Calculations on the dissociation step *Zn(C2H5)2 → *Zn(C2H5) + *C2H5 on F/Mo(110) with 10.7 F atoms per nm² already on the surface (1.12 nm² cell) with RPBE//rev-vdW-DF2 (remark: the layer has a lower arrangement that the search missed; the layer rearranges into a higher form than its reference, and a lower one may exist; any barrier to entering the layer is left out; no saddle, as the path falls straight to the products) yield an apparent activation energy along the proposed path, relative to the reactant in the gas phase of 0.31 eV. Calculations on the reaction Ru(acac)2(CO)2* → Ru(acac)2(CO)* + CO* on Ru(10-15) precovered with 5.9 NH per nm² (1.69 nm² cell, acac: acetylacetonate) with RPBE//rev-vdW-DF2 (remark: the layer rearranges into a higher form than its reference, and a lower one may exist; the search may have missed a lower arrangement of the layer; the barrier may be far too high, as the top wasn't joined to the reactant; no saddle, as the path falls straight to the products) yield an apparent activation energy along the proposed path, relative to the reactant in the gas phase of 1.35 eV. Calculations on the reaction HCOOH* → COOH* + H* on Rh(211) precovered with 1.7 acac per nm² (1.78 nm² cell, acac: acetylacetonate) with rev-vdW-DF2 (remark: this method missed its lab check on clean surfaces' barriers; any barrier to entering the layer is left out; no saddle, as the path falls straight to the products) yield an apparent activation energy along the proposed path, relative to the reactant in the gas phase of -0.77 eV.